First-principles data

Task: estimate the r2SCAN result for VAsO4F in No. 15.
Answer: net spin moment 0.14 Bohr magnetons per atom

Task: estimate the LDA result for SnSi3Ge4 in R3m (-2.25% biaxial strain in the (0001) plane, other dimensions held).
Answer: calculated band gap Eg 0.00 eV

Q: What does PET-OMat-S (machine-learned potential) give for Co2NiAg intermetallic in No. 156 (-1% [0001] uniaxial strain)?
A: The strain energy is 0.893 meV atom⁻¹ and the applied uniaxial stress (σ > 0 for tension) is -2.252 GPa.

Q: What does r2SCAN give for Ni3Ga in Fm-3m?
A: The electronic DOS in a window of about ±0.2 eV centered on the Fermi energy is 0.750 states/eV per atom and the average electron speed at the Fermi level is 3.191 10⁵ m/s.

Task: estimate the AM05 result for NiCoAl5 intermetallic in No. 160 (remark: doubtful: it includes the strain energy of another functional's geometry).
Answer: ΔEf -0.20 eV/atom

Task: estimate the r2SCAN+rVV10 result for TaMoS2Se2 in No. 156.
Answer: electronic DOS in a window of about ±0.4 eV centered on the Fermi energy 0.322 states/eV per atom

Q: What does PBE give for MnFePtCo5 intermetallic in No. 47 (uniaxial [010] strain of +2%, laterally clamped)?
A: The mean nearest-neighbor separation is 2.495 angstrom, the shortest center-to-vertex distance in the Pt coordination polyhedron is 2.578 angstrom and the distance from Pt to its farthest first-shell neighbor is 2.631 angstrom.

Task: estimate the PW91 result for ZrSn2SiO8 in No. 156.
Answer: calculated lowest direct band-gap energy E_dir 2.762 eV

Task: estimate the r2SCAN result for Na2CdSnS4 in I-42m.
Answer: calculated lowest direct band-gap energy E_dir 2.684 eV

Q: What does PBE give for ordered PtGe0.5Si0.5 in No. 123 (external pressure of 2 GPa)?
A: The calculated band gap Eg is 0.00 eV.

Task: estimate the PET-OMAD-S (machine-learned potential) result for ordered In0.5Sc0.5N in No. 156.
Answer: lowest Γ-point phonon frequency excluding acoustic modes (imaginary reported as negative) 114.9 1/cm

Q: What does PBEsol give for a 2D slab of ordered MoS0.5Se1.5 (under an in-plane biaxial strain of +2.25%)?
A: The strain energy is 13.80 meV atom⁻¹ and the mean normal membrane stress (tension positive) is 3.113 N/m.

Q: What does PBE give for Mg3FePt2 intermetallic in No. 227?
A: The largest atomic spin magnetic moment is 2.910 Bohr magnetons.

Task: estimate the PBE result for alpha-CaF2 (+1.5% [110] uniaxial strain).
Answer: lowest Γ-point phonon frequency excluding acoustic modes (imaginary reported as negative) 223.3 1/cm

Q: What does PBE+D3(BJ) give for ordered Hf0.5Ti0.5S2 in No. 164 (+1% equibiaxial strain in (0001))?
A: The volume per atom is 20.2 A^3/atom.

Task: estimate the PBEsol result for La2CuTiO6 in Fm-3m.
Answer: net spin moment 0.10 Bohr magnetons per atom

Task: estimate the PBE result for BaSc2HfO6 (barium scandium hafnium oxide) in No. 123 (remark: doubtful).
Answer: hole effective mass (harmonic mean over directions) 1.068 m₀

Q: What does PBEsol give for Zr3Ta3C4 (zirconium tantalum carbide) in No. 164 (external pressure of 5 GPa)?
A: The volume per atom is 13.8 A^3/atom.

Task: estimate the PBE+D3(BJ) result for AlB2N2P in No. 8 (-1.5% [001] uniaxial strain).
Answer: calculated lowest direct band-gap energy E_dir 1.802 eV

Q: What does PBEsol give for Ru2GeSi in P21 (-3% biaxial strain in the (001) plane, other dimensions held)?
A: The mean nearest-neighbor separation is 2.378 angstrom, the shortest center-to-vertex distance in the Ge coordination polyhedron is 2.400 angstrom and the distance from Ge to its farthest first-shell neighbor is 2.954 angstrom.

Q: What does optB88-vdW give for ordered InGa0.5Al0.5O3 in No. 146 (uniaxial [0001] strain of +2%, laterally clamped)?
A: The average electron effective mass is 0.23 m₀.

Q: What does PET-OMat-S (machine-learned potential) give for spinel CdIn2Se4 (+2.4% [111] uniaxial strain)?
A: The volume per atom is 28.1 A^3/atom.

Task: estimate the r2SCAN result for TiSi2O6 in No. 5 ((100) plane strained biaxially by +2%, remaining dimensions unchanged) (remark: without LO-TO splitting).
Answer: top zone-centre optical mode 1123 1/cm

Task: estimate the SevenNet-0 (machine-learned potential) result for SnWO5 (tin tungsten oxide) in No. 31 (-2% equibiaxial strain in (001)) (remark: doubtful).
Answer: strain energy 11.41 meV atom⁻¹ and mean in-plane stress σ∥ (positive = tensile) -6.692 GPa